Computed values

At the DFT (r2SCAN) level, BaZnGa3 in I-4m2 shows a lowest optical phonon at the zone centre (negative if imaginary) of 61.39 cm⁻¹.

At the r2SCAN+rVV10 level, ZrPbPtS6 in P3m1 (on the lattice of ZrSnPtS6) shows a lowest optical phonon at the zone centre (negative if imaginary) of 21.59 cm⁻¹.